Simulation summary

[DFT-PBEsol] (101)-oriented alpha-cristobalite SiO₂ with 4.9 Q3 Si-OH surface sites per nm², band of the Si-O stretch of OH bonded to Si (mixed with the motion of the slab's own bonds; bend of OH bonded to Hf and Si; 5 modes per cell) at the reacting site after the step O-H* + Hf(OMe)4 → O-Hf(OMe)3* + MeOH, 1.6 nm² surface cell (remark: not checked against measurements; the product may have lower forms): infrared intensity (per cell, field normal to the surface) = 250 km/mol